Task: estimate the r2SCAN result for Hf4ZnC2S [P-6m2].
Answer: density 11.10 g/cm³, mean NN distance 2.408 Å, a-axis length 3.321 Å, c lattice constant 13.08 Å and average of the 6 shortest interatomic distances from the C site 2.278 Å

Task: estimate the HSE06 result for MgBe2SeS2 [Cc].
Answer: minimum first-shell distance around Mg 2.405 Å and longest Mg–neighbour distance in the first coordination sphere 2.529 Å

Q: What does r2SCAN+D3(BJ)+SOC give for Ti2IrAg [P4/mmm]?
A: The calculated electronic band gap is 0.0 eV.

Task: estimate the GAM result for Na2CN2 (sodium cyanamide) [C2/m].
Answer: lowest zone-center optical phonon frequency (negative if imaginary) 116.5 cm⁻¹, mean electronic dielectric constant ε∞ 2.595 and orientationally averaged refractive index in the long-wavelength limit 1.611

Task: estimate the HISS result for HfSiCSn [P3m1] (on the lattice of GeSiCSn).
Answer: density of electronic states g(E) within roughly 0.2 eV on either side of the Fermi level 0.111 states/eV per atom

Q: What does r2SCAN give for intermetallic NbRh3 [Pm-3m]?
A: The density of electronic states g(E) within roughly 0.2 eV on either side of the Fermi level is 0.526 states/eV per atom and the mean Fermi speed is 5.493 10⁵ m/s.

Q: What does r2SCAN give for the rubidium sodium zinc sulfide RbNaZnS2 [C2/c]?
A: The electron band mass is 0.28 m0.

Task: estimate the r2SCAN result for KClF2 [R-3m].
Answer: static k value 6